Simulation summary

HSE06 on r2SCAN geometries predicts that an O atom (bonded to 3 In and 1 Ga; 2.95 Å from the defect) at an O vacancy (charge 0; the missing O was bonded to 1 In, 1 Ga and 1 Zn; nearest metals Zn at 1.3 Å, Ga at 2.0 Å, In at 2.4 Å, Ga at 3.2 Å and Ga at 3.5 Å) in amorphous InGaZnO$_4$ cooled from the melt at 270 K/ps (remark: such values missed their lab check; a learned potential made the glass) has a ¹⁷O QCC (C_Q) of -2.16 MHz.